1. SiO₂ on (110) silicon (model 2), Si atom (bonded to 3 O at 1.63 to 1.65 Å; 0.0 Å from the defect's centre; 3.5 Å into the amorphous SiO2 from the interface) at a Si dangling bond (backed by three O) (charge 0; spin moment 1 μB; 3.5 Å into the amorphous SiO2 from the interface) in a stack: HSE (remark: one small model of the interface) net charge on Si from ground-state IAO population analysis 1.39 e